Crystal  Space group  System  Functional  Coherence (tunnelling) conductivity normalised to total κ<sub>L</sub> at 300 K (BTE, MLIP force constants) [%]  4ph share of the total scattering rate of heat-carrying phonons at 300 K (phonon BTE with an ML potential) [%]  Phonon MFP at 50% of cumulative κ<sub>L</sub> at 300 K from the Boltzmann transport equation with an MLIP [nm]  κ<sub>L</sub> along a at 300 K (MLIP, BTE) [W/m-K]  κ<sub>L</sub> along b at 300 K (BTE, MLIP) [W/m-K]  MLIP-based BTE lattice thermal conductivity along c at 300 K [W/m-K]
Cs<sub>3</sub>Ag<sub>2</sub>CuSi<sub>3</sub>Te<sub>9</sub>  P2<sub>1</sub>3  temperature: 300  Boltzmann equation in PET-MAD, on a structure that the potential relaxed and DFT didn't  74.26  10.3  6.8  0.16  0.16  0.16